First-principles data

Task: estimate the PBEsol on r2SCAN+rVV10 geometries result for the short-circuited Mo(110)/Pca2_1-Hf$_{0.5}$Zr$_{0.5}$O$_2$(001)/Mo(110) heterostructure (8 cation planes thick, ordered alloy, bcc Mo strained to fit the film, abrupt single-domain model, polarization counted from cubic fluorite, polarized from bottom to top, with one added O atom between cation planes 5 and 6 from the bottom, one per 79 Å², neutral cell) (remark: not checked against measurements; the added atom left the layer that it was put in; the defect may be spread over several sites; includes a change in the film far from the defect).
Answer: added-O formation energy with O$_2$ at 0 K as reference, no corrections -3.62 eV